Calculated properties

O5 Sb1 Sr1 V1 [P1̄, #2] | PET-OMat-S+D3(BJ) (machine-learned potential) | bulk modulus: 38 GPa
Zr3Te2Se [Cmcm] | r²SCAN | bulk modulus: 101 GPa